Simulation summary

[DFT-PBEsol] orthorhombic SrB2Se4 in Cccm: formation energy = -0.70 eV per atom
[DFT-PBEsol] trigonal Ti2HfSiC4 in P3m1, +1.6% biaxial strain in the (0001) plane (remark: without LO-TO splitting): highest-frequency Γ mode without LO–TO splitting = 792 cm-1
[DFT-r2SCAN] LiFeZrSnO6 in R3 (remark: not the ground state): calculated E_g = 1.74 eV
[DFT-HSE06] tetragonal TaScCa2O6 in P4/mmm: volume per atom = 12.8 Å^3/atom
[DFT-HSE06] orthorhombic RhMoTa6 in Cmmm: D(E) averaged from about 0.2 eV below to about 0.2 eV above E_F = 0.573 states/eV per atom, Voigt–Reuss–Hill shear modulus = 63.50 GPa, isotropic Young's modulus in the Voigt–Reuss–Hill (VRH) scheme = 174.2 GPa, Poisson's ratio (Voigt–Reuss–Hill average) = 0.372, polycrystalline longitudinal elastic wave velocity v_l = 4.450 km/s, transverse wave speed c_T in a polycrystalline solid = 2.009 km/s
[DFT-PBEsol] monoclinic V2SnO6 in C2/c: formation energy = -2.13 eV per atom
[DFT-HSE06] triclinic ZnMnHg2S2Se2 in P1: calculated E_g = 1.39 eV
[DFT-PBEsol] TiNbMo2 in Fm-3m: volume per atom = 15.8 Å^3/atom